Relaxed structures from a DFT study of these cases:
- C on Si's site with added H near the interface of Si3N4 on Si(001)
- C on Si's site near the interface of Si3N4 on Si(001)

They can include metastable forms and reference structures, such as a clean host or a free molecule. Learned potentials proposed many of the starting structures, and made any amorphous part.

A periodic cell (CH19N72Si162, charge -3), relaxed in r2SCAN:
254
Lattice="11.5491 0 0 0 11.5491 0 0.5542 0.4135 28.1478" pbc="T T T"
N 6.858 3.542 0.014
N 11.395 5.034 0.072
Si 6.567 8.952 0.054
N 6.55 10.64 0.108
H 0.151 5.967 0.32
N 4.042 3.935 0.454
N 4.156 0.214 0.558
Si 9.707 0.46 0.805
Si 9.921 4.57 0.982
Si 9.72 8.471 0.975
Si 2.481 3.467 1.149
Si 5.645 3.804 1.217
Si 2.544 11.518 1.237
Si 2.825 7.729 1.335
Si 5.643 11.416 1.413
Si 5.216 7.828 1.55
Si 9.971 2.381 2.218
Si 2.136 5.671 2.361
Si 9.78 6.399 2.384
Si 5.899 5.806 2.527
Si 9.639 10.214 2.484
Si 5.992 1.922 2.577
Si 2.162 9.637 2.58
Si 2.267 1.806 2.697
Si 5.727 9.673 2.93
Si 8.04 2.165 3.721
Si 0.192 6.049 3.721
Si 0.203 2.146 3.785
Si 7.891 6.048 3.787
Si 0.1 9.868 3.78
Si 3.974 5.779 3.904
Si 7.838 9.841 3.955
Si 4.142 1.936 4.051
Si 3.846 9.724 4.221
Si 0.199 4.098 5.126
Si 7.948 4.072 5.134
Si 0.179 0.222 5.193
Si 7.909 0.269 5.224
Si 0.18 7.914 5.18
Si 4.053 3.926 5.317
Si 7.878 7.887 5.271
Si 3.956 7.701 5.353
Si 4.011 0.119 5.487
Si 9.851 4.043 6.542
Si 9.83 0.178 6.599
Si 2.076 4.013 6.593
Si 6.031 4.026 6.575
Si 5.948 7.838 6.627
Si 9.83 7.851 6.615
Si 2.023 0.185 6.695
Si 6.02 0.188 6.68
Si 2.027 7.829 6.659
Si 9.84 2.13 7.937
Si 2.065 2.129 8.005
Si 5.983 2.138 7.992
Si 2.071 5.908 7.994
Si 5.983 5.921 7.976
Si 9.833 5.915 7.985
Si 2.083 9.766 7.999
Si 5.987 9.768 7.984
Si 9.84 9.798 7.976
Si 4.024 2.132 9.326
Si 7.928 2.124 9.319
Si 4.03 5.933 9.31
Si 7.889 5.912 9.349
Si 4.034 9.775 9.325
Si 7.907 9.784 9.342
Si 11.714 2.129 9.378
Si 0.194 5.894 9.395
Si 0.199 9.761 9.402
Si 4.033 0.17 10.644
Si 0.221 0.195 10.713
Si 7.87 0.204 10.67
Si 4.019 4.05 10.714
Si 4.036 7.84 10.701
Si 7.926 7.847 10.69
Si 0.222 4.006 10.817
Si 7.884 3.993 10.755
Si 11.755 7.813 10.767
Si 5.919 0.269 12.027
Si 5.99 7.871 12.015
Si 9.809 11.678 11.995
Si 2.172 0.244 12.075
Si 5.912 3.965 12.091
Si 9.81 4.053 12.117
Si 2.145 7.808 12.133
Si 9.809 7.778 12.106
Si 2.186 4.021 12.196
Si 9.81 2.053 13.308
Si 6.061 5.929 13.348
Si 2.099 9.832 13.345
Si 5.972 9.854 13.282
Si 9.807 9.749 13.36
Si 2.411 2.097 13.587
Si 5.619 2.103 13.555
Si 2.125 5.923 13.601
Si 9.797 5.918 13.601
H 4.81 5.946 14.155
Si 7.774 2.011 14.546
Si 11.807 2.027 14.623
Si 4.056 10.022 14.605
Si 7.865 9.732 14.673
Si 11.72 9.77 14.723
C 4.01 2.095 14.829
Si 7.811 5.846 14.907
Si 11.763 5.934 14.988
Si 3.106 5.847 15.779
Si 7.852 11.706 15.932
Si 3.994 0.485 15.966
Si 4.072 8.157 15.964
Si 11.643 11.718 16.027
Si 7.857 3.746 16.073
Si 11.716 3.815 16.102
Si 7.745 7.867 16.144
Si 3.972 3.52 16.346
Si 11.859 7.97 16.259
H 9.585 9.792 17.167
Si 9.683 0.686 17.277
Si 9.794 3.155 17.258
Si 9.735 8.299 17.285
Si 5.983 11.729 17.327
Si 2 0.272 17.379
Si 5.848 8.532 17.433
Si 2.384 8.725 17.41
Si 6.148 3.171 17.594
Si 1.823 3.276 17.695
N 5.951 10.157 18.128
N 2.151 10.295 18.275
N 6.291 1.522 18.452
N 1.594 1.629 18.492
N 2.797 7.504 18.603
H 6.401 6.715 18.811
N 5.673 7.423 18.778
N 9.804 3.996 18.862
N 6.63 4.312 18.911
N 1.355 4.508 18.932
H 11.589 7.196 18.907
H 6.665 10.14 18.865
N 4.023 5.118 19.421
Si 4.194 6.856 19.414
N 11.141 9.899 19.427
Si 9.928 11.159 19.382
Si 1.361 7.362 19.541
Si 8.216 4.061 19.637
Si 9.832 8.712 19.587
Si 11.339 4.244 19.732
Si 1.254 10.168 19.785
Si 0.762 1.363 20.044
N 8.754 10.073 20.105
Si 6.417 1.678 20.191
Si 5.365 4.295 20.154
Si 2.474 4.907 20.237
N 10.653 0.854 20.257
H 10.032 1.639 20.418
N 7.819 2.622 20.601
N 0.488 2.921 20.648
N 1.615 8.755 20.577
N 5.101 2.699 20.68
N 1.748 6.344 20.811
N 1.582 11.545 20.823
H 4 10.255 20.864
N 9.307 7.764 20.975
H 6.149 8.692 20.992
N 8.387 5.053 21.057
N 10.952 5.072 21.25
N 4.162 7.173 21.198
N 5.996 0.563 21.496
Si 2.582 7.731 21.528
N 5.78 5.088 21.646
H 6.516 5.781 21.581
Si 8.36 9.22 21.575
Si 9.593 6.15 21.656
N 6.63 9.224 21.718
N 3.087 4.378 21.796
N 3.991 10.399 21.876
Si 11.246 3.496 22.026
Si 8.293 3.596 21.969
Si 4.889 1.798 22.138
Si 4.288 5.697 22.198
Si 2.652 11.477 22.223
Si 5.706 10.575 22.276
N 3.175 1.577 22.36
N 9.78 2.79 22.367
H 11.602 8.734 22.442
Si 2.504 3.111 22.817
H 11.031 11.569 22.788
N 11.315 7.975 23.049
N 2.418 8.078 23.118
N 0.819 3.049 23.204
N 8.969 9.542 23.215
N 9.287 6.418 23.398
N 7.985 3.812 23.688
N 8.225 0.946 23.842
N 5.444 2.033 23.801
Si 9.819 8.087 23.814
N 2.105 10.839 23.806
N 10.897 11.524 23.799
Si 9.102 2.421 23.884
N 4.221 5.939 23.905
Si 1.109 7.434 23.933
N 6.058 10.821 23.988
N 1.359 5.79 24.089
H 4.446 7.925 24.216
Si 9.232 11.081 24.165
Si 2.675 9.248 24.316
Si 6.59 0.881 24.43
N 3.082 3.527 24.36
H 0.598 5.276 24.525
Si 8.39 5.328 24.461
Si 2.828 5.2 24.736
N 4.312 8.819 24.68
Si 11.984 2.746 24.827
Si 0.802 11.54 24.768
N 7.04 6.299 24.869
Si 5.495 5.635 25.008
N 10.275 2.516 25.053
Si 4.466 2.791 25.055
N 1.41 8.435 25.328
Si 5.569 9.766 25.275
N 1.294 1.488 25.519
N 10.097 8.398 25.54
N 5.239 4.133 25.779
N 8.808 10.835 25.838
N 11.945 4.082 25.895
N 9.112 4.886 25.993
N 11.886 10.717 26.14
N 6.579 1.007 26.173
Si 10.301 3.723 26.239
N 3.928 1.724 26.297
N 6.985 8.839 26.257
Si 11.664 9.039 26.26
Si 8.817 9.224 26.345
Si 6.769 7.079 26.428
N 2.816 5.336 26.475
N 4.747 10.578 26.499
N 5.195 6.514 26.555
Si 2.31 1.716 26.931
Si 5.04 0.628 26.992
H 4.063 10.025 26.998
Si 8.004 11.937 27.023
Si 4.444 5.058 27.064
Si 1.417 4.573 27.154
H 10.247 3.254 27.618
Si 8.59 5.09 27.673
N 7.799 6.59 27.663
Si 11.995 11.081 27.825
N 9.044 1.326 27.879
N 2.066 3.18 27.92
H 2.994 8.326 28.05
N 11.602 9.247 28.02
N 2.042 11.882 27.978
H 7.751 2.988 28.11
H 8.38 7.32 28.065
N 8.846 9.008 28.052

A periodic cell (CH19N72Si162, charge -3), relaxed in r2SCAN:
254
Lattice="11.5491 0 0 0 11.5491 0 0.5542 0.4135 28.1478" pbc="T T T"
N 6.856 3.537 0.019
N 11.394 5.028 0.071
Si 6.566 8.945 0.052
N 6.551 10.633 0.112
H 0.143 5.966 0.312
N 4.036 3.934 0.454
N 4.152 0.206 0.56
Si 9.708 0.456 0.808
Si 9.921 4.561 0.982
Si 9.72 8.466 0.974
Si 2.476 3.465 1.149
Si 5.638 3.803 1.218
Si 2.54 11.516 1.24
Si 2.81 7.728 1.34
Si 5.639 11.409 1.415
Si 5.204 7.826 1.545
Si 9.959 2.377 2.224
Si 2.121 5.668 2.364
Si 9.767 6.393 2.383
Si 5.882 5.808 2.526
Si 9.627 10.207 2.486
Si 5.976 1.92 2.579
Si 2.146 9.637 2.587
Si 2.252 1.804 2.702
Si 5.71 9.668 2.931
Si 8.019 2.168 3.725
Si 0.176 6.055 3.726
Si 0.186 2.15 3.796
Si 7.871 6.05 3.789
Si 0.083 9.878 3.79
Si 3.958 5.781 3.909
Si 7.819 9.839 3.957
Si 4.127 1.937 4.056
Si 3.831 9.729 4.226
Si 0.164 4.104 5.137
Si 7.917 4.075 5.14
Si 0.141 0.225 5.215
Si 7.867 0.271 5.22
Si 0.145 7.919 5.186
Si 4.028 3.929 5.323
Si 7.847 7.886 5.276
Si 3.931 7.705 5.358
Si 3.988 0.124 5.494
Si 9.77 0.182 6.603
Si 2.046 4.025 6.595
Si 6.002 4.032 6.587
Si 9.81 4.051 6.553
Si 5.92 7.841 6.639
Si 9.794 7.855 6.62
Si 1.999 0.197 6.702
Si 5.991 0.194 6.695
Si 1.998 7.842 6.66
Si 9.773 2.134 7.94
Si 2.027 2.142 8.011
Si 5.951 2.146 8.008
Si 2.032 5.919 8
Si 5.949 5.927 7.993
Si 9.782 5.923 8.004
Si 2.042 9.779 8.006
Si 5.949 9.774 8.001
Si 9.761 9.803 7.979
Si 3.99 2.15 9.338
Si 3.99 5.944 9.324
Si 3.995 9.79 9.338
Si 7.879 2.148 9.36
Si 11.654 2.13 9.354
Si 7.839 5.918 9.391
Si 11.7 5.906 9.4
Si 7.842 9.768 9.397
Si 11.676 9.805 9.368
Si 4.006 0.188 10.656
Si 7.835 0.215 10.691
Si 11.737 0.213 10.712
Si 3.984 4.065 10.732
Si 3.995 7.848 10.711
Si 11.662 7.865 10.711
Si 7.809 4.016 10.822
Si 11.705 3.995 10.79
Si 7.824 7.825 10.778
Si 5.894 0.288 12.044
Si 2.04 7.903 12.037
Si 9.783 11.698 12.004
Si 2.143 0.288 12.083
Si 2.107 3.973 12.142
Si 9.777 4.057 12.127
Si 5.879 7.817 12.142
Si 9.77 7.794 12.114
Si 5.83 4.001 12.185
Si 9.791 2.067 13.328
Si 1.758 5.963 13.28
Si 2.092 9.866 13.347
Si 5.961 9.869 13.294
Si 9.79 9.765 13.365
Si 2.405 2.118 13.633
Si 5.604 2.099 13.597
Si 5.872 5.899 13.602
Si 9.776 5.929 13.595
H 2.994 5.879 14.414
Si 7.771 2.023 14.541
Si 11.807 2.022 14.604
Si 4.055 10.064 14.604
Si 7.857 9.743 14.688
Si 11.719 9.786 14.714
C 4.014 2.12 14.873
Si 7.8 5.851 14.936
Si 11.698 5.935 14.975
Si 4.307 5.825 15.396
Si 7.861 11.724 15.931
Si 4.024 0.495 15.992
Si 4.194 8.228 15.994
Si 11.664 11.726 16.023
Si 7.869 3.75 16.078
Si 11.739 3.797 16.088
Si 7.773 7.875 16.163
Si 0.33 7.982 16.236
Si 4.07 3.485 16.41
Si 9.811 3.152 17.247
H 9.631 9.796 17.154
Si 9.701 0.69 17.266
Si 9.766 8.301 17.282
Si 6.018 11.735 17.342
Si 2.032 0.265 17.353
Si 2.415 8.692 17.37
Si 5.924 8.569 17.487
Si 6.185 3.156 17.603
Si 1.849 3.271 17.681
N 6.022 10.182 18.184
N 2.172 10.27 18.235
N 6.324 1.522 18.468
N 1.634 1.63 18.477
N 2.811 7.447 18.547
H 6.415 6.698 18.806
N 5.701 7.422 18.793
N 9.828 3.993 18.855
N 6.654 4.308 18.916
N 1.384 4.504 18.912
H 11.608 7.188 18.888
H 6.755 10.189 18.903
N 4.05 5.108 19.421
Si 4.215 6.843 19.401
N 11.167 9.894 19.424
Si 9.956 11.158 19.369
Si 1.386 7.342 19.512
Si 8.241 4.056 19.632
Si 9.858 8.71 19.585
Si 11.362 4.242 19.721
Si 1.286 10.157 19.753
Si 0.796 1.362 20.027
N 8.783 10.074 20.104
N 10.687 0.855 20.239
Si 6.444 1.674 20.2
Si 5.393 4.29 20.157
Si 2.498 4.895 20.23
H 10.066 1.644 20.382
N 1.661 8.741 20.534
N 7.845 2.617 20.604
N 0.519 2.921 20.638
N 5.127 2.696 20.689
N 1.765 6.333 20.793
N 1.617 11.535 20.794
H 4.02 10.24 20.863
N 9.327 7.761 20.971
H 6.172 8.697 20.977
N 8.408 5.049 21.055
N 10.973 5.066 21.243
N 4.174 7.166 21.188
N 6.018 0.56 21.505
Si 2.594 7.72 21.513
N 5.8 5.088 21.649
H 6.531 5.785 21.582
Si 8.38 9.218 21.569
Si 9.613 6.146 21.651
N 6.65 9.221 21.711
N 3.104 4.372 21.793
N 4.01 10.393 21.874
Si 11.266 3.489 22.016
Si 8.315 3.594 21.967
Si 4.907 1.793 22.14
Si 4.303 5.693 22.192
Si 2.67 11.471 22.209
Si 5.725 10.569 22.275
N 3.191 1.571 22.355
N 9.8 2.786 22.367
H 11.606 8.747 22.456
Si 2.519 3.105 22.813
H 11.036 11.566 22.787
N 11.321 7.971 23.042
N 2.421 8.077 23.102
N 0.834 3.041 23.198
N 8.98 9.538 23.214
N 9.3 6.411 23.397
N 8.001 3.807 23.685
N 8.236 0.942 23.845
N 5.454 2.027 23.807
Si 9.827 8.081 23.813
N 2.113 10.837 23.794
N 10.905 11.519 23.798
Si 9.116 2.415 23.881
N 4.23 5.936 23.901
Si 1.117 7.429 23.923
N 6.071 10.813 23.989
N 1.368 5.786 24.079
H 4.453 7.921 24.211
Si 9.24 11.076 24.166
Si 2.682 9.245 24.302
Si 6.6 0.875 24.432
N 3.092 3.522 24.357
H 0.606 5.272 24.514
Si 8.401 5.321 24.459
Si 2.836 5.196 24.73
N 4.317 8.815 24.673
Si 11.994 2.743 24.821
Si 0.813 11.536 24.763
N 7.049 6.292 24.869
Si 5.503 5.63 25.006
N 10.287 2.509 25.053
Si 4.474 2.786 25.056
N 1.417 8.433 25.317
Si 5.574 9.76 25.273
N 1.303 1.485 25.517
N 10.104 8.393 25.54
N 5.244 4.13 25.781
N 8.816 10.83 25.842
N 11.952 4.082 25.887
N 9.117 4.876 25.996
N 11.899 10.713 26.136
N 6.583 0.998 26.176
Si 10.311 3.716 26.237
N 3.933 1.721 26.3
N 6.99 8.833 26.258
Si 11.671 9.035 26.255
Si 8.823 9.218 26.345
Si 6.775 7.072 26.428
N 2.819 5.333 26.47
N 4.751 10.571 26.498
N 5.2 6.511 26.553
Si 2.313 1.713 26.931
Si 5.042 0.621 26.993
H 4.058 10.021 26.988
Si 8.007 11.93 27.027
Si 1.42 4.572 27.149
Si 4.446 5.056 27.062
H 10.264 3.246 27.617
Si 8.59 5.08 27.674
N 7.802 6.582 27.665
Si 11.997 11.077 27.822
N 9.043 1.322 27.885
N 2.065 3.179 27.919
N 11.601 9.245 28.016
N 2.041 11.881 27.98
H 7.747 2.982 28.118
H 8.383 7.312 28.067
H 2.977 8.323 28.056
N 8.847 9 28.053

A periodic cell (CH19N72Si162, charge -2, net moment 1 μB), relaxed in r2SCAN:
254
Lattice="11.5491 0 0 0 11.5491 0 0.5542 0.4135 28.1478" pbc="T T T"
N 6.854 3.535 0.022
Si 6.56 8.945 0.043
N 11.394 5.027 0.079
N 6.548 10.634 0.114
H 0.126 5.976 0.296
N 4.032 3.936 0.459
N 4.149 0.21 0.563
Si 9.706 0.455 0.804
Si 9.917 4.56 0.978
Si 9.715 8.466 0.971
Si 2.473 3.464 1.148
Si 5.636 3.802 1.216
Si 2.538 11.516 1.238
Si 2.808 7.726 1.338
Si 5.638 11.409 1.412
Si 5.204 7.828 1.544
Si 9.958 2.372 2.221
Si 2.119 5.668 2.363
Si 9.763 6.391 2.38
Si 5.881 5.808 2.523
Si 9.626 10.203 2.486
Si 5.979 1.917 2.576
Si 2.149 9.636 2.587
Si 2.253 1.805 2.703
Si 5.71 9.67 2.93
Si 8.022 2.165 3.724
Si 0.17 6.053 3.724
Si 0.186 2.146 3.795
Si 7.87 6.051 3.788
Si 0.084 9.876 3.788
Si 3.959 5.776 3.905
Si 7.818 9.839 3.958
Si 4.132 1.934 4.054
Si 3.834 9.728 4.226
Si 0.167 4.103 5.132
Si 7.918 4.075 5.133
Si 0.146 0.224 5.21
Si 7.876 0.269 5.223
Si 0.144 7.919 5.183
Si 4.033 3.925 5.317
Si 3.935 7.701 5.349
Si 7.848 7.886 5.272
Si 3.994 0.122 5.493
Si 9.81 4.051 6.545
Si 9.78 0.183 6.607
Si 2.05 4.022 6.586
Si 6.007 4.029 6.58
Si 2.003 7.842 6.648
Si 5.921 7.837 6.632
Si 9.79 7.857 6.622
Si 2.004 0.199 6.694
Si 5.999 0.189 6.692
Si 9.781 2.138 7.941
Si 2.035 2.142 8.004
Si 5.96 2.143 8
Si 2.036 5.92 7.986
Si 5.952 5.922 7.987
Si 9.781 5.92 7.995
Si 2.053 9.777 7.994
Si 5.957 9.767 7.995
Si 9.77 9.804 7.99
Si 3.999 2.145 9.325
Si 3.991 5.946 9.311
Si 4.005 9.781 9.327
Si 11.667 2.124 9.35
Si 7.883 2.15 9.357
Si 7.843 5.916 9.384
Si 11.702 5.902 9.379
Si 7.846 9.765 9.397
Si 11.697 9.795 9.368
Si 4.01 0.183 10.637
Si 7.836 0.215 10.687
Si 11.737 0.206 10.705
Si 3.984 4.061 10.713
Si 3.996 7.846 10.707
Si 11.67 7.851 10.704
Si 7.811 4.022 10.815
Si 11.7 3.992 10.772
Si 7.831 7.821 10.773
Si 5.885 0.27 12.039
Si 2.047 7.881 12.042
Si 9.784 11.686 11.998
Si 2.15 0.254 12.064
Si 2.107 3.98 12.127
Si 9.782 4.063 12.119
Si 5.882 7.81 12.136
Si 9.778 7.789 12.109
Si 5.826 4.033 12.175
Si 9.789 2.063 13.306
Si 2.083 9.846 13.342
Si 5.956 9.859 13.299
Si 1.962 5.95 13.393
Si 9.783 9.758 13.363
Si 2.395 2.1 13.583
Si 5.599 2.114 13.565
Si 5.895 5.911 13.604
Si 9.818 5.931 13.598
H 3.232 5.958 14.168
Si 7.767 2.031 14.556
Si 11.794 2.021 14.61
Si 4.042 10.028 14.612
Si 7.854 9.736 14.691
Si 11.708 9.779 14.71
C 4 2.097 14.819
Si 7.832 5.861 14.925
Si 11.768 5.932 14.977
Si 4.913 5.814 15.788
Si 7.849 11.721 15.932
Si 3.993 0.487 15.962
Si 4.167 8.176 15.979
Si 11.636 11.718 16.024
Si 7.876 3.77 16.079
Si 11.732 3.801 16.095
Si 7.756 7.869 16.167
Si 0.32 7.982 16.241
Si 4.012 3.523 16.335
H 9.629 9.795 17.15
Si 9.684 0.69 17.28
Si 9.806 3.156 17.258
Si 9.753 8.302 17.285
Si 5.995 11.751 17.341
Si 2.006 0.255 17.361
Si 2.413 8.682 17.372
Si 5.891 8.579 17.488
Si 6.167 3.192 17.598
Si 1.835 3.262 17.691
N 5.989 10.2 18.172
N 2.168 10.266 18.234
N 6.303 1.543 18.454
N 1.61 1.619 18.476
N 2.804 7.45 18.555
H 6.393 6.724 18.797
N 5.699 7.468 18.834
N 9.821 3.994 18.859
N 6.651 4.317 18.922
N 1.377 4.499 18.915
H 11.606 7.185 18.88
H 6.701 10.206 18.91
N 4.047 5.115 19.42
Si 4.212 6.853 19.411
N 11.161 9.896 19.417
Si 9.947 11.156 19.382
Si 1.378 7.343 19.517
Si 8.234 4.061 19.64
Si 9.85 8.711 19.589
Si 11.357 4.24 19.729
Si 1.279 10.156 19.757
Si 0.782 1.356 20.037
N 8.776 10.071 20.107
Si 6.431 1.684 20.195
Si 5.389 4.3 20.163
Si 2.495 4.898 20.232
N 10.673 0.852 20.252
H 10.051 1.637 20.415
N 1.648 8.74 20.539
N 7.839 2.616 20.602
N 0.511 2.917 20.642
N 5.119 2.705 20.689
N 1.753 6.331 20.795
N 1.609 11.533 20.797
H 4.009 10.235 20.867
N 9.323 7.761 20.973
H 6.171 8.704 20.966
N 8.403 5.048 21.06
N 10.967 5.064 21.247
N 4.161 7.166 21.196
N 6.007 0.563 21.496
Si 2.581 7.718 21.519
H 6.521 5.798 21.587
Si 8.372 9.216 21.574
N 5.795 5.095 21.655
Si 9.608 6.146 21.656
N 6.642 9.223 21.709
N 3.098 4.374 21.794
N 4.003 10.393 21.877
Si 11.259 3.487 22.021
Si 8.307 3.592 21.97
Si 4.898 1.795 22.139
Si 4.295 5.696 22.198
Si 2.664 11.472 22.214
Si 5.718 10.571 22.272
N 3.184 1.573 22.354
N 9.793 2.783 22.369
H 11.601 8.749 22.462
Si 2.513 3.106 22.814
H 11.03 11.567 22.789
N 11.315 7.972 23.046
N 2.413 8.078 23.106
N 0.828 3.04 23.201
N 8.972 9.537 23.218
N 9.294 6.411 23.4
N 7.995 3.806 23.688
N 8.229 0.941 23.846
N 5.447 2.028 23.806
Si 9.821 8.08 23.815
N 2.107 10.838 23.798
N 10.899 11.519 23.8
Si 9.11 2.414 23.884
N 4.223 5.938 23.907
Si 1.11 7.429 23.927
N 6.064 10.815 23.988
N 1.361 5.786 24.083
H 4.445 7.922 24.215
Si 9.234 11.075 24.167
Si 2.675 9.246 24.305
Si 6.594 0.876 24.431
N 3.086 3.523 24.359
H 0.598 5.272 24.512
Si 8.394 5.321 24.46
Si 2.829 5.196 24.734
N 4.309 8.815 24.679
Si 11.989 2.742 24.824
Si 0.806 11.537 24.764
N 7.044 6.293 24.873
Si 5.497 5.631 25.009
N 10.281 2.509 25.055
Si 4.468 2.788 25.056
N 1.412 8.432 25.322
Si 5.565 9.764 25.272
N 1.296 1.485 25.522
N 10.099 8.392 25.543
N 5.239 4.13 25.783
N 8.811 10.831 25.844
N 11.946 4.081 25.892
N 9.111 4.877 25.998
N 11.892 10.713 26.138
N 6.578 1 26.177
Si 10.305 3.717 26.238
N 3.927 1.724 26.303
N 6.985 8.834 26.266
Si 11.666 9.034 26.256
Si 8.82 9.219 26.346
Si 6.77 7.072 26.431
N 2.814 5.332 26.475
N 4.748 10.573 26.502
N 5.195 6.511 26.559
Si 2.307 1.714 26.933
Si 5.037 0.625 26.992
H 4.048 10.025 26.984
Si 8.002 11.931 27.025
Si 4.442 5.056 27.064
Si 1.415 4.572 27.151
H 10.256 3.248 27.619
Si 8.584 5.08 27.672
N 7.795 6.582 27.672
Si 11.993 11.076 27.821
N 9.036 1.321 27.89
N 2.058 3.179 27.927
N 11.598 9.245 28.02
N 2.036 11.881 27.985
H 7.744 2.98 28.118
H 8.382 7.311 28.067
H 2.975 8.32 28.055
N 8.842 9 28.055
